First-principles data

transition-state theory on rev-vdW-DF2//r2SCAN+rVV10 run on amorphous WO3 with 4.1 OH per nm² (a model of tungsten's native oxide), bis(ethylcyclopentadienyl)ruthenium adsorbed on a full inhibitor layer of 3-hexyne (bound by hexyne + H* → C6H11*; 2.7 per nm²), less one molecule per cell,, 1.46 nm² cell (remark: not checked against measurements; one patch of a glass that a learned potential made; with estimated vibrations) finished: Arrhenius E_des for intact molecular desorption at 250 °C = 0.73 eV, log10 of the first-order rate constant for molecular desorption in s⁻¹ at 150 °C = 9.5, log10 of the first-order rate constant for molecular desorption in s⁻¹ at 250 °C = 11.2, log10 of the first-order rate constant for molecular desorption in s⁻¹ at 350 °C = 12.3
transition-state theory on optB88-vdW//r2SCAN+rVV10 run on O-precovered W(110) (θ = 0.5 ML, threefold hollows, 2×1 structure), MoO2Cl2 adsorbed on a full inhibitor layer of aniline (bound by aniline → C6H6N* + ½ H2; 3.5 per nm²), less one molecule per cell,, 1.70 nm² supercell (remark: not checked against measurements; with estimated vibrations) finished: Arrhenius E_des for intact molecular desorption at 400 °C = 2.24 eV, log10 of the first-order rate constant for molecular desorption in s⁻¹ at 250 °C = -3.3, log10 of the first-order rate constant for molecular desorption in s⁻¹ at 400 °C = 1.5, log10 of the first-order rate constant for molecular desorption in s⁻¹ at 550 °C = 4.5
transition-state theory on optB88-vdW//r2SCAN+rVV10 run on amorphous HfO₂ with a surface F density of 6.7 nm⁻², MoO2Cl2 adsorbed on a full inhibitor layer of butanethiol (bound by BuSH + F* → C4H9S* + HF; 4.2 per nm²), less one molecule per cell,, 1.19 nm² supercell (remark: not checked against measurements; one patch of a glass that a learned potential made; the slab has a lower form; with estimated vibrations) finished: Arrhenius E_des for intact molecular desorption at 400 °C = 1.00 eV, log10 of the first-order rate constant for molecular desorption in s⁻¹ at 250 °C = 8.3, log10 of the first-order rate constant for molecular desorption in s⁻¹ at 400 °C = 10.5, log10 of the first-order rate constant for molecular desorption in s⁻¹ at 550 °C = 11.8
transition-state theory on rev-vdW-DF2//r2SCAN+rVV10 run on pristine tetragonal W₂N(001) adopting the β-Mo₂N structure, tetrakis(dimethylamido)hafnium adsorbed, 1.46 nm² supercell (remark: not checked against measurements; its electronic state is in doubt; the slab has a lower form) finished: Arrhenius E_des for intact molecular desorption at 250 °C = 4.01 eV, log10 of the first-order rate constant for molecular desorption in s⁻¹ at 150 °C = -23.1, log10 of the first-order rate constant for molecular desorption in s⁻¹ at 250 °C = -14.0, log10 of the first-order rate constant for molecular desorption in s⁻¹ at 350 °C = -7.8, log10 of the first-order rate constant for molecular desorption in s⁻¹ at 450 °C = -3.4